Simulation summary

Crystal	Space group	Theory	Result
tetragonal RaAl4	I4/mmm, #139	r2SCAN	avg. Im ε_inter for λ from 800 to 2500 nm 22
monoclinic Nb5Ru6Ga	C2/m, #12	r2SCAN	L* 81; CIE 1976 a* coordinate 0.00; b* value -1; C*ab 1
Pd16B3	C2/c	r2SCAN	mean atoms-in-molecules (AIM) charge on Pd -0.09 e; mean atoms-in-molecules (AIM) charge on B 0.46 e
RbAgYBr6	C2	r2SCAN+rVV10	electron effective mass along the b axis 4.5 m_e; electron effective mass along a direction 22° from [101] 25 m_e
orthorhombic Sc2Ir2Zn	Immm, #71	r2SCAN	C11 216 GPa; C12 144 GPa; C13 104 GPa; C22 287 GPa; C23 81.5 GPa; C33 211 GPa
tetragonal ordered La3In0.5Al0.5	P4/mmm, #123	r2SCAN	unscreened Drude plasma frequency ħω_p 3.60 eV; position of the lowest plasmon resonance 9.82 eV; −ε1/ε2 at 633 nm 0.49; percentage of solar radiation absorbed by an opaque slab 34 %; T_lum (film thickness 10 nm) 19 %; width of the energy range where the principal components of Re ε differ in sign 0.00 eV
monoclinic Mn5Si2O10	P21/c, #14	HSE06	calculated lowest direct bandgap 2.86 eV
orthorhombic Ba3Sn13	Amm2, #38	r2SCAN	intraband plasma frequency 4.17 eV; square root of the mean-square Fermi velocity 6.77 ×10⁵ m/s; resistivity–mean free path product (ρλ) 22.0 ×10⁻¹⁶ Ω m²; ωp,min 2.00 eV; largest intraband plasma frequency 6.36 eV; ρλ product along the best axis 10.8 ×10⁻¹⁶ Ω m²